According to PBEsol ΔSCF on HSE06 geometries, an O atom (bonded to 2 Hf at 1.89 to 2.06 Å with an angle of 132°; 3.4 Å from the defect's centre; 3.2 Å into the amorphous HfO2 from the SiO2/HfO2 interface nearest the channel's lower face) at interstitial H (charge -1; 3.7 Å into the amorphous HfO2 from the SiO2/HfO2 interface nearest the channel's lower face) in a stack of HfO2/SiO2 on Si(110) (remark: atoms' shifts narrowly missed their lab check; one small model of the interface; includes a wider rearrangement of the stack) has a core-level O 1s binding-energy shift (relative to the same atom without the defect) of -0.04 eV, an initial-state part of the O 1s shift (relative to the same atom without the defect) of 0.05 eV and a final-state (screening) part of the O 1s shift (relative to the same atom without the defect) of -0.09 eV.